When the LiPb3SiSe4Br3(10-10) surface (P-3, #147) is calculated with DFT-r2SCAN, the surface energy σ is 0.13 J m-2.
We ran DFT-r2SCAN on the SrPoO3(011) surface (P212121, #19) and found that its surface energy σ is 0.63 J m-2.
We ran r2SCAN+rVV10 on the GaAl4N5(100) surface (P21, #4) and found that its surface energy σ is 2.58 J m-2.
When the TiCoCu2(010) surface (Pmmn, #59) is calculated with DFT-r2SCAN, the surface energy σ is 1.99 J m-2.
When the (105) surface of ThPtSi (I41md) is calculated with DFT-r2SCAN, the surface energy σ is 1.58 J m-2.
We ran DFT-r2SCAN on the LiAl2TaW2N6(021) surface (Cmc21, #36) (remark: perhaps lowered by a distortion) and found that its surface energy σ is 2.30 J m-2.
When a (110)-oriented surface of vanadium antimonate (VSbO4) (C2/c, #15) is calculated with r2SCAN+rVV10 (remark: perhaps lowered by a distortion), the surface energy σ is 0.31 J m-2.
We ran DFT-r2SCAN on the KAgGa2O4(010) surface (Pc, #7) and found that its surface energy σ is 0.78 J m-2.
When the AgCuZnSiS4(112) surface (I-4, #82) is calculated with DFT-r2SCAN, the surface energy σ is 0.58 J m-2.
When the (001) surface of Ba2SrAs2 (P21/c) is calculated with r2SCAN+rVV10, the surface energy σ is 0.55 J m-2.
We ran DFT-r2SCAN on the CsC6O3NH4(102) surface (P21/c, #14) and found that its surface energy σ is 0.09 J m-2.
When the TbScFe2Si4(211) surface (P21/m, #11) (non-spin-polarized) is calculated with DFT-r2SCAN, the surface energy σ is 1.60 J m-2.
We ran DFT-r2SCAN on the FeV2N3(0001) surface (P-6m2, #187) and found that its surface energy σ is 2.19 J m-2.
When the Cs2Cd3Te4(123) surface (Ibam, #72) is calculated with r2SCAN+rVV10, the surface energy σ is 0.31 J m-2.
When the (101) surface of α-Cs2MoO4 (Pnma) is calculated with DFT-r2SCAN, the surface energy σ is 0.22 J m-2.
We ran DFT-r2SCAN on the NiPt2Si6(051) surface (Immm, #71) (non-spin-polarized) and found that its surface energy σ is 0.93 J m-2.
We ran DFT-r2SCAN on the (100) surface of rock-salt PbTe (Fm-3m) and found that its surface energy σ is 0.23 J m-2.
When the NaSbTe2(10-11) surface (P-3m1, #164) is calculated with r2SCAN+rVV10, the surface energy σ is 0.34 J m-2.
When the (0001) surface of LiBaP (P-6m2) is calculated with DFT-r2SCAN, the surface energy σ is 0.68 J m-2.
When the Sc5ZrN4(10-13) surface (P-3m1, #164) is calculated with r2SCAN+rVV10, the surface energy σ is 1.65 J m-2.
When the Ga17As15(321) surface (I-43m, #217) is calculated with r2SCAN+rVV10, the surface energy σ is 1.02 J m-2.
When the Ca2ScO3(103) surface (Immm, #71) is calculated with DFT-r2SCAN, the surface energy σ is 0.75 J m-2.
When a (21-31)-oriented surface of sodium chromate (Na2CrO4) (R-3, #148) (non-spin-polarized) is calculated with r2SCAN+U, the surface energy σ is 0.35 J m-2.
When the (102) surface of CuAl3PN5 (P21) is calculated with DFT-r2SCAN, the surface energy σ is 1.95 J m-2.